Calculated properties

Within DFT-r2SCAN, the (Sn_{Si}–C_{Si}) defect complex in quartz (SiO2) (space group P3_221, trigonal) (charge 0, C1 symmetry, local vibrational mode: the 5th highest of 5, mostly of atoms other than the defect's C, in a phonon gap) (remark: the structure may be metastable in r2SCAN; may lie within the host's longitudinal optical band) is found to have a KE(O)/KE(mode) for O at 1.39 Å from defect C (3rd highest ratio of 3 such atoms) of 0.04.